DFT results

formula, symmetry, functional, F_vib(50 K) [meV/atom], F_vib(100 K) [meV/atom], F_vib(200 K) [meV/atom], F_vib(298 K) [meV/atom], F_vib(600 K) [meV/atom], F_vib(1000 K) [meV/atom]
monoclinic Al4O7Zn, "C2/c, monoclinic", r2SCAN, 86, 86, 79, 67, -1, -145